Simulation summary

DFT (r2SCAN) predicts that orthorhombic CaYbZn₄ intermetallic in Imm2 has a maximum ρλ over the transport axes of 17.1 ×10⁻¹⁶ Ω m². DFT (r2SCAN) predicts that orthorhombic Y₄AuGaO (yttrium gold gallium oxide) in Cmcm has an Y 4d electron count per atom (filled states) of 1.9, a band center ε_4d − E_F of occupied Y states of -2.28 eV, an Au 5d electron count per atom (filled states) of 9.5, a band center ε_5d − E_F of occupied Au states of -5.12 eV, a Ga 4s electron count per atom (filled states) of 1.2 and a band center ε_4s − E_F of occupied Ga states of -6.35 eV. DFT (r2SCAN) predicts that Zr3NiAu2Zn3 in P-62m has an imaginary part of the interband dielectric function at 3 eV of 13 and an imaginary part of the interband dielectric function at 5 eV of 8.5. r2SCAN+rVV10 gives InHfS2 in P3m1 an imaginary part of the interband dielectric function at 0.5 eV of 18, an imaginary part of the interband dielectric function at 0.75 eV of 30, an imaginary part of the interband dielectric function at 1 eV of 14, an imaginary part of the interband dielectric function at 1.25 eV of 5.7, an imaginary part of the interband dielectric function at 1.5 eV of 2.6 and an imaginary part of the interband dielectric function at 2 eV of 2.1. r2SCAN+U+rVV10 predicts that tetragonal VMoO₅ (vanadium molybdenum oxide) in P4/n has a Néel temperature of 17 K, a T_MF of 37 K, a Weiss constant θ of -26 K, a magnon bandwidth of 22 meV, a maximum magnon propagation speed of 9.1 km/s and a lowest spin-wave speed c_min of 0.09 km/s. DFT (r2SCAN) gives rhombohedral In₃Ga₃Bi intermetallic in R-3 a mean Bader atomic volume of indium of 25.2 Å3, a mean Bader atomic volume of gallium of 20.9 Å3 and a mean Bader atomic volume of bismuth of 31.5 Å3. r2SCAN+rVV10 predicts that monoclinic Y₄ZnSe₂ (yttrium zinc selenide) in C2/m has a L* of 71, a CIELAB a* of 1, a b* (CIELAB color) of 8 and a chroma C* of 9. DFT (r2SCAN) gives orthorhombic Sc₄BCl₆ in Pbam a wavelength of the dip in reflectivity of 480 nm and a reflectivity at the dip wavelength of 9 %. DFT (r2SCAN) gives monoclinic Ni₄Ag₂Si₇ (nickel silver silicide) in C2/m a G-modulus of 74.4 GPa, an elastic modulus (E) of 192 GPa, a Poisson ratio of 0.29, a ρ_calc of 5.97 g/cc, a bulk modulus B of 152 GPa and a universal anisotropy of 0.55. DFT (r2SCAN) gives tetragonal Ru₂AuGa₃ intermetallic in P4/mmm an imaginary part of the interband dielectric function at 3 eV of 11 and an imaginary part of the interband dielectric function at 5 eV of 11. hybrid DFT (HSE06) predicts that Rb2RhAgH6 in P-3m1 has a calculated lowest direct bandgap of 3.37 eV and a calculated band gap in the presence of spin-orbit coupling of 3.35 eV. DFT (r2SCAN) predicts that KAu(SeO4)2 in C2/m has a mean atomic volume of 15.0 Å3/atom.